Calculated properties

Within r2SCAN, MnCoPt3Ni3 (P-4m2) (-0.75% biaxial strain in the (001) plane) is found to have a density of states within about 0.2 eV of the Fermi level of 1.175 states/eV per atom, a spin polarisation near the Fermi level of 14.91 % and a largest spin moment on one atom of 3.596 μB.

AuLiZn2 (Fm-3m) was studied in PBEsol, where its density of states within about 0.2 eV of the Fermi level equals 0.259 states/eV per atom and its mean Fermi velocity equals 12.45 10⁵ m/s.

Within PBE, NiAs-type titanium monotelluride is found to have a density of states within about 0.2 eV of the Fermi level of 0.746 states/eV per atom.

SnGe (Fmmm) (+1.2% shear strain between [100] and [010]) was studied in LDA, where its density of states within about 0.2 eV of the Fermi level equals 0.387 states/eV per atom and its mean Fermi velocity equals 8.936 10⁵ m/s.